When InGaScAsS3 (space group Cm) is calculated with r2SCAN, the highest Gamma-point phonon wavenumber of the calculated cell is 409.4 1/cm and the enthalpy of mixing ΔH_mix from the Cm end members Ga2ScAsS3 and In2ScAsS3 is 17.69 meV per atom.
We ran PET-OMat-S (machine-learned potential) on CoGa2Se4 (space group I-42m) (lattice fixed to that of MnGa2Se4) and found that its highest Gamma-point phonon wavenumber of the calculated cell is 253.9 1/cm.
When GeSSe (space group Cmmm) is calculated with rVV10, the highest Gamma-point phonon wavenumber of the calculated cell is 393.2 1/cm.
When SrCaTiPtO6 (space group I-4) is calculated with MACE-MPA-0 (machine-learned potential), the highest Gamma-point phonon wavenumber of the calculated cell is 727.5 1/cm.
When Sn2S3Te (space group Pmn21) is calculated with r²SCAN+D3(BJ), the highest Gamma-point phonon wavenumber of the calculated cell is 325.7 1/cm.
When PdAl (space group R-3m) is calculated with EAM (force field), the highest Gamma-point phonon wavenumber of the calculated cell is 236.3 1/cm.
We ran PET-OMat-S (machine-learned potential) on MgTiZrPd (space group Cmm2) and found that its highest Gamma-point phonon wavenumber of the calculated cell is 253.4 1/cm.
We ran SevenNet-0 (machine-learned potential) on cubic BaZrO3 and found that its highest Gamma-point phonon wavenumber of the calculated cell is 778.5 1/cm.